{"formula": "wurtzite AlN", "sg": "P63mc", "case": "Pd on Al's site, charge -3, no free-carrier scattering, 1e20 defects/cm³", "xc": "r2SCAN + T-matrix and Boltzmann transport", "remark": "this method missed its lab check on dopants that give free carriers; the defect's scattering is probably a little low", "lattice thermal conductivity at 300 K (perpendicular to c) [W/(m K)]": 88.7, "lattice thermal conductivity at 300 K (along c) [W/(m K)]": 98.3}